{"compound": "LaScO3 perovskite", "system": "(110) film at -2% biaxial strain, space group Pnma", "method": "LDA", "remark": "not checked against measurements", "energy cost of straining the stress-free cell [meV per formula unit]": 26.6, "⟨σ_∥⟩ (tension positive) [GPa]": -4.6}
{"compound": "Re_Mo in freestanding 1L MoS2 (2H phase, biaxial strain ε = +2%)", "method": "r2SCAN+rVV10", "stable charge state at midgap Fermi level [e]": 1}